{"compound": "orthorhombic STO", "space_group": "Imma", "system": "O-site N, on the 8g position, fractional coordinates 0.25, 0.51, 0.25", "method": "r2SCAN with HSE06 band edges", "remark": "further charges may be stable; By its imaginary polar vibration the perfect crystal would distort at 0 K, and these numbers are for the undistorted form", "number of singly occupied orbitals in the +3 charge state": 2, "number of singly occupied orbitals in the +2 charge state": 1, "number of singly occupied orbitals in the -1 charge state": 0.00}
{"compound": "trigonal barium zincate", "space_group": "P3121", "system": "O-site F", "method": "r2SCAN with HSE06 band edges", "remark": "further charges may be stable", "number of singly occupied orbitals in the +1 charge state": 0.00, "number of singly occupied orbitals in the 0 charge state": 1}
{"compound": "trigonal SrCu2GeS4", "space_group": "P3221", "system": "Ge-site Sb", "method": "r2SCAN with HSE06 band edges", "number of singly occupied orbitals in the +1 charge state": 0.00, "number of singly occupied orbitals in the 0 charge state": 1, "number of singly occupied orbitals in the -1 charge state": 0.00}
{"compound": "orthorhombic ordered MgGe0.5Si0.5N2", "space_group": "Pmn21", "system": "Mg-site Mn", "method": "r2SCAN with HSE06 band edges", "number of singly occupied orbitals in the +2 charge state": 3, "number of singly occupied orbitals in the +1 charge state": 4, "number of singly occupied orbitals in the 0 charge state": 5}
{"compound": "trigonal Mg2Al2S5", "space_group": "P-3m1", "system": "Mg on the Al site", "method": "r2SCAN+rVV10 with HSE06 band edges", "remark": "further charges may be stable", "number of singly occupied orbitals in the 0 charge state": 1, "number of singly occupied orbitals in the -1 charge state": 0.00}
{"compound": "trigonal barium borophosphate", "space_group": "P3221", "system": "O self-interstitial", "method": "r2SCAN with HSE06 band edges", "number of singly occupied orbitals in the +1 charge state": 1, "number of singly occupied orbitals in the 0 charge state": 0.00, "number of singly occupied orbitals in the -2 charge state": 0.00}
{"compound": "orthorhombic La3InO6", "space_group": "Cmc21", "system": "O-site Cl, Wyckoff site 4a, x = 0, y = 0.47, z = 0.73", "method": "r2SCAN with HSE06 band edges", "number of singly occupied orbitals in the +1 charge state": 0.00, "number of singly occupied orbitals in the 0 charge state": 1, "number of singly occupied orbitals in the -1 charge state": 0.00}
{"compound": "orthorhombic CsAgCl2", "system": "Cl self-interstitial", "method": "r2SCAN+rVV10 with HSE06 band edges", "remark": "further charges may be stable", "number of singly occupied orbitals in the 0 charge state": 1, "number of singly occupied orbitals in the -1 charge state": 0.00}
{"compound": "monoclinic SrGa2Ge2O8", "space_group": "P21/c", "system": "Ga-site Si, crystallographic site 4e, x/a = 0.07, y/b = 0.69, z/c = 0.05", "method": "r2SCAN with HSE06 band edges", "number of singly occupied orbitals in the +1 charge state": 0.00, "number of singly occupied orbitals in the 0 charge state": 1, "number of singly occupied orbitals in the -1 charge state": 0.00}
{"compound": "stannite copper zinc silicon sulfide", "system": "S vacancy defect", "method": "r2SCAN with HSE06 band edges", "number of singly occupied orbitals in the +2 charge state": 0.00, "number of singly occupied orbitals in the 0 charge state": 0.00, "number of singly occupied orbitals in the -1 charge state": 1, "number of singly occupied orbitals in the -2 charge state": 0.00}
{"compound": "monoclinic Mg2CdTe3", "space_group": "Cc", "system": "Mg-site vanadium, Wyckoff site 4a, x = 0, y = 0.08, z = 0", "method": "r2SCAN+rVV10 with HSE06 band edges", "number of singly occupied orbitals in the +1 charge state": 2, "number of singly occupied orbitals in the 0 charge state": 3}
{"compound": "monoclinic indium antimonate", "space_group": "P21/c", "system": "In vacancy defect", "method": "r2SCAN with HSE06 band edges", "number of singly occupied orbitals in the +2 charge state": 1, "number of singly occupied orbitals in the +1 charge state": 2, "number of singly occupied orbitals in the 0 charge state": 1, "number of singly occupied orbitals in the -1 charge state": 2, "number of singly occupied orbitals in the -2 charge state": 1, "number of singly occupied orbitals in the -3 charge state": 0.00}
{"compound": "orthorhombic sodium monophosphide", "space_group": "P212121", "system": "P-site S, Wyckoff site 4a, x = 0.15, y = 0.18, z = 0.12", "method": "r2SCAN with HSE06 band edges", "number of singly occupied orbitals in the +1 charge state": 0.00, "number of singly occupied orbitals in the 0 charge state": 1, "number of singly occupied orbitals in the -1 charge state": 0.00}
{"compound": "monoclinic BiMgVO5", "space_group": "P21/c", "system": "Bi-site Pb", "method": "r2SCAN with HSE06 band edges", "number of singly occupied orbitals in the +1 charge state": 0.00, "number of singly occupied orbitals in the 0 charge state": 1, "number of singly occupied orbitals in the -1 charge state": 0.00}
{"compound": "orthorhombic HgCd2SeS2", "space_group": "Cmc21", "system": "Hg vacancy defect", "method": "r2SCAN+rVV10 with HSE06 band edges", "remark": "further charges may be stable", "number of singly occupied orbitals in the +2 charge state": 0.00, "number of singly occupied orbitals in the -1 charge state": 1, "number of singly occupied orbitals in the -2 charge state": 0.00}
{"compound": "tetragonal Ba2ScO3F", "space_group": "I4mm", "system": "Ba on the Sc site", "method": "r2SCAN with HSE06 band edges", "remark": "further charges may be stable", "number of singly occupied orbitals in the 0 charge state": 1, "number of singly occupied orbitals in the -1 charge state": 0.00}
{"compound": "palmierite-type barium orthovanadate", "system": "vanadium-site Mo", "method": "r2SCAN with HSE06 band edges", "number of singly occupied orbitals in the +1 charge state": 0.00, "number of singly occupied orbitals in the 0 charge state": 1}
{"compound": "6H-zinc sulphide", "space_group": "P63mc", "system": "Zn-site Li, Wyckoff site 2a, x = 0, y = 0, z = 0", "method": "r2SCAN with HSE06 band edges", "remark": "further charges may be stable", "number of singly occupied orbitals in the 0 charge state": 1, "number of singly occupied orbitals in the -1 charge state": 0.00}
{"compound": "rhombohedral CdGaSbSe", "space_group": "R3m", "system": "Cd vacancy defect", "method": "r2SCAN+rVV10 with HSE06 band edges", "remark": "further charges may be stable", "number of singly occupied orbitals in the -1 charge state": 1, "number of singly occupied orbitals in the -2 charge state": 0.00}
{"compound": "low-temperature germanium disulfide", "space_group": "Fdd2", "system": "S on the Ge site, Wyckoff site 16b, x = 0.12, y = 0.11, z = 0.27", "method": "r2SCAN+rVV10 with HSE06 band edges", "remark": "further charges may be stable", "number of singly occupied orbitals in the +2 charge state": 0.00, "number of singly occupied orbitals in the 0 charge state": 0.00, "number of singly occupied orbitals in the -1 charge state": 1, "number of singly occupied orbitals in the -2 charge state": 0.00}
{"compound": "grossite (calcium dialuminate)", "system": "Ca-site Li", "method": "r2SCAN with HSE06 band edges", "number of singly occupied orbitals in the 0 charge state": 1, "number of singly occupied orbitals in the -1 charge state": 0.00}
{"compound": "orthorhombic Li2CdSiS4", "space_group": "Pmn21", "system": "Si on the Li site", "method": "r2SCAN with HSE06 band edges", "number of singly occupied orbitals in the +3 charge state": 0.00, "number of singly occupied orbitals in the +1 charge state": 0.00, "number of singly occupied orbitals in the 0 charge state": 1, "number of singly occupied orbitals in the -1 charge state": 0.00}
{"compound": "tetragonal ordered Mg0.5Cd0.5SiP2", "space_group": "I-4", "system": "Si vacancy defect, 2d site at (0, 0.5, 0.75)", "method": "r2SCAN with HSE06 band edges", "remark": "further charges may be stable", "number of singly occupied orbitals in the +2 charge state": 0.00, "number of singly occupied orbitals in the +1 charge state": 1, "number of singly occupied orbitals in the 0 charge state": 0.00, "number of singly occupied orbitals in the -3 charge state": 1}
{"compound": "monoclinic Ge(SO3)2", "space_group": "P21/c", "system": "Cu interstitial", "method": "r2SCAN with HSE06 band edges", "number of singly occupied orbitals in the +2 charge state": 1, "number of singly occupied orbitals in the +1 charge state": 0.00, "number of singly occupied orbitals in the -1 charge state": 0.00}